Task: estimate the hybrid DFT (HSE06) result for an Y–H defect pair (Y_{Hf}–H_{i}) in m-HfO2 (charge +1, spin 1/2, about C1 symmetry, nucleus: Hf with 7 O at 2.06 to 2.19 Å, 2.17 Å from the atom with the most spin) (remark: the isotropic part lacks core polarization).
Answer: ¹⁷⁷Hf principal hyperfine coupling constant (smallest in magnitude) -15.5 MHz, ¹⁷⁷Hf A-tensor eigenvalue of intermediate magnitude -16.7 MHz and largest-magnitude principal value of the ¹⁷⁷Hf hyperfine tensor -18.1 MHz